Computed values

With HISS, we obtain for CdCu2SSe3Sn (Cm, No. 8) (under uniaxial strain of +1% in the [010] direction) a calculated smallest direct gap of 1.322 eV, an energy relative to the unstrained structure of 0.541 meV/atom and a σ (uniaxial, tension positive) of 0.741 GPa. With HSE06, we obtain for F6RbTc (Fm-3m, No. 225) (+3% biaxial strain parallel to (110)) (remark: doubtful) a calculated smallest direct gap of 2.157 eV. Calculations on CaGeO5Zr (C2/c, No. 15) (+0.8% biaxial strain parallel to (001)) with HSE06 yield a calculated smallest direct gap of 5.621 eV. Calculations on H4TeY2 (R-3m, No. 166) with WC yield a calculated smallest direct gap of 1.262 eV. With HSE06, we obtain for rhombohedral BaTiO3 (R3m) (-2.4% uniaxial strain along [1-100], other dimensions held) a calculated smallest direct gap of 3.828 eV. As measured, unstrained BaTiO3 (tetragonal, P4mm) has a smallest direct gap of 3.05 eV (single crystal, 298 K, from k^2 extrapolation, optical absorption edge). Calculations on ClCs4I4Tl (I4, No. 79) (under uniaxial strain of +1.6% in the [100] direction) with LAK yield a calculated smallest direct gap of 4.024 eV. Calculations on LiGaO2 (I41/amd) with B3PW91 yield a calculated smallest direct gap of 5.785 eV. Experiment gives LiGaO2 (Pna21) a band gap of 5.2 eV. Calculations on InNaTe2 (P-4m2, No. 115) with HSE06 yield a calculated smallest direct gap of 1.463 eV. Calculations on ordered Sc0.5Ga0.25Al0.25N (P4/mmm, No. 123) (7.5 GPa) with r2SCAN yield a calculated smallest direct gap of 1.178 eV. With HSE06, we obtain for AuLiO2Te2Y2 (P-4m2, No. 115) (under uniaxial strain of +2.4% in the [100] direction) a calculated smallest direct gap of 1.940 eV, an energy relative to the unstrained structure of 4.036 meV/atom and a σ (uniaxial, tension positive) of 2.708 GPa. Calculations on AlB4N5 (I-4, No. 82) (under biaxial strain of +4.5% in the (001) plane, other dimensions fixed) with vdW-DF2 yield a calculated smallest direct gap of 5.497 eV. With HSE06, we obtain for AgBeNaSe4Si (I-4, No. 82) (under uniaxial strain of -2.4% in the [110] direction) a calculated smallest direct gap of 2.728 eV. Calculations on ordered Cd0.2Hg0.6Zn0.2S (R3m, No. 160) (2 GPa) with GW (G₀W₀@r2SCAN) yield a calculated smallest direct gap of 0.778 eV. Calculations on Br2ClHRb4 (P2/m, No. 10) (lattice parameters set to K4HClBr2 values) with LDA yield a calculated smallest direct gap of 3.711 eV. With HSE06, we obtain for BaLi2O4Si (I-42m, No. 121) a calculated smallest direct gap of 6.472 eV. Calculations on AlO4V (C2/m, No. 12) with r2SCAN0 yield a calculated smallest direct gap of 5.450 eV.